With ωB97M-V//r2SCAN+rVV10, we obtain for the reaction O-[C3H9Si]* + Mo(NtBu)2(NMe2)2 → O-Mo(NtBu)2(NMe2)* + [C3H9Si]NMe2 (Mo(NtBu)2(NMe2)2 = bis(tert-butylimido)bis(dimethylamido)molybdenum) at a full inhibitor layer of (dimethylamino)trimethylsilane (bound by SiMe3(NMe2) + H* → SiC3H9* + C2H7N; 2.8 per nm²), less one molecule per cell, on a-SiO2 slab with 4.1 surface OH per nm² (lateral cell area: 1.45 nm²) (remark: not checked against measurements; an unconfirmed saddle; one patch of a glass that a learned potential made; the slab has a lower form) an apparent activation energy relative to the separated reactants of 1.16 eV and an activation energy from the adsorbed state of 2.02 eV.

Calculations on the reaction N-[C6H12BO2]* + MoCl5 → N-MoCl4* + [C6H12BO2]Cl at a full inhibitor layer of pinacolborane (bound by HBpin + H* → BC6H12O2* + H2; 1.7 per nm²), less one molecule per cell, on a-Si3N4 slab terminated by NH2 (4.3 nm⁻²) and NH (4.3 nm⁻²) (lateral cell area: 1.16 nm²) with optB88-vdW//r2SCAN+rVV10 (remark: not checked against measurements; its edge-sharing tetrahedra may be unusually reactive; one patch of a glass that a learned potential made; the slab has a lower form) yield an apparent activation energy relative to the separated reactants of 1.46 eV, an activation energy from the adsorbed state of 3.21 eV, a ΔEr for forming the adsorbed products from the non-interacting reactants of -1.28 eV and a ΔEr for non-interacting reactants going to non-interacting products of -0.59 eV.

With r2SCAN+rVV10, we obtain for the reaction Al-O + H2O → Al-OH + H-O of one molecule with one Al-O bond in amorphous Al2O3 (at one 1.72 Å bond picked for a low transition state, with the attacked Al bonded to 4 O, and the leaving O to 3 Al at angles of 127° and 148° to the bond) (remark: barely checked against measurements; a learned potential made the glass; other bonds change too; probably about 0.2 eV too low, to judge by coupled cluster on molecules; the search is unsure in glasses with a metal; the attacked bond doesn't fully break; includes a lasting rearrangement of the glass; a higher saddle may lie on the way) a relative TS energy ΔETS (w.r.t. the gas-phase reactant and guest-free glass) of -0.42 eV.

With rev-vdW-DF2//r2SCAN+rVV10, we obtain for the reaction Ru(dmbd)(CO)3 → Ru(dmbd)(CO)2* + CO* (Ru(dmbd)(CO)3 = tricarbonyl(2,3-dimethylbutadiene)ruthenium) at a full inhibitor layer of bis(dimethylamino)dimethylsilane (bound by SiMe2(NMe2)2 → SiC6H17N2* + ½ H2; 1.9 per nm²), less one molecule per cell, on Ru(0001) (clean surface) (lateral cell area: 1.57 nm²) (remark: not checked against measurements) an apparent activation energy relative to the separated reactants of -2.95 eV, an activation energy from the adsorbed state of 0.20 eV and a ΔEr for forming the adsorbed products from the non-interacting reactants of -3.20 eV.

With rev-vdW-DF2//r2SCAN+rVV10, we obtain for the reaction Mo(NMe2)4 → C8H23MoN4* + H* (by C-H scission; Mo(NMe2)4 = tetrakis(dimethylamido)molybdenum) on W(110) (clean surface) (lateral cell area: 1.13 nm²) (remark: r2SCAN+rVV10 missed its lab check on barriers; other bonds change too) an apparent activation energy relative to the separated reactants of -3.82 eV.